DFT results

compound & space group & system & method & remark & surface energy per unit area [J m⁻²] \\
\hline
AuSn2 & Pbca & (100) surface, 3.5 Å film & DFT (PBE) & doubtful: it includes the strain energy of another functional's geometry & 0.45 \\
TiCoSi & No. 62 & (100) facet, 9.1 Å thick film & DFT-LDA & doubtful: it includes the strain energy of another functional's geometry & 3.07 \\
TiWGe₂Si₂ & No. 22 & (110) facet, 8.2 Å thick film & PET-OMat-S (machine-learned potential) & - & 1.86 \\
TiNbAlC & P-6m2 & (11-20) surface, 7.6 Å film & PET-OMAD-S (machine-learned potential) & - & 2.65 \\
NbCrAlC & No. 187 & (11-20) facet, 6.0 Å thick film & r2SCAN meta-GGA & doubtful: it includes the strain energy of another functional's geometry & 2.35 \\
δ′-Ti2N & I41/amd & (110) surface, 7.3 Å film & DFT-LDA & doubtful: it includes the strain energy of another functional's geometry & 3.35 \\
CoCu₂Ti & No. 99 & (110) facet, 6.4 Å thick film & EAM (force field) & - & 1.62 \\
IrNiSi2 & Pmm2 & (110) surface, 8.9 Å film & MACE-MPA-0 (machine-learned potential) & - & 1.14 \\
Mo₂N & No. 166 & (10-11) facet, 9.8 Å thick film & DFT (PBEsol) & - & 2.60 \\
marcasite-type RuSb₂ & No. 58 & (010) facet, 10.0 Å thick film & LAK & doubtful: it includes the strain energy of another functional's geometry & 0.91 \\
NaSnP & P63mc & (11-20) surface, 5.8 Å film & DFT-LDA & - & 0.64 \\
CuAl₃ & No. 12 & (010) facet, 9.8 Å thick film & EAM (force field) & - & 1.27 \\
B2 LuAu & - & (110) facet, 20.0 Å thick film & PET-MAD-S 1.6 (machine-learned potential) & - & 1.32 \\
rock-salt BaS & - & (110) facet, 11.4 Å thick film & r2SCAN meta-GGA & doubtful: it includes the strain energy of another functional's geometry & 0.75 \\
Zr2Ni & I4/mcm & (101) surface, 8.0 Å film & EAM (force field) & - & 1.90 \\
ordered In₀.₂Ga₀.₄Al₀.₄As & No. 160 & (11-20) facet, 8.1 Å thick film & revPBE & doubtful: it includes the strain energy of another functional's geometry & 0.47 \\
ordered Sr₀.₅Ca₀.₅TiO₃ & No. 121 & (100) facet, 10.8 Å thick film & DFT (PBEsol) & - & 1.01 \\
oP10-FeB₄ & - & (010) facet, 10.5 Å thick film & WC & doubtful: it includes the strain energy of another functional's geometry & 3.74 \\
CdHg₂Te₃ & No. 44 & (010) facet, 6.9 Å thick film & DFT (PBEsol) & - & 0.20 \\
HfPtSi & No. 62 & (010) facet, 7.8 Å thick film & DFT-LDA & doubtful: it includes the strain energy of another functional's geometry & 2.81 \\
MgAl₄ & No. 12 & (001) facet, 12.5 Å thick film & PET-OMAD-S (machine-learned potential) & - & 1.16 \\
CdAl2 & Immm & (100) surface, 13.0 Å film & DFT (PBE) & doubtful: it includes the strain energy of another functional's geometry & 0.63 \\
MnAu₂Al & No. 225 & (110) facet, 9.0 Å thick film & DFT-LDA & doubtful: it includes the strain energy of another functional's geometry & 1.63 \\
InTe & Fm-3m & (001) surface, 18.5 Å film & PET-OMAD-S (machine-learned potential) & - & 0.21 \\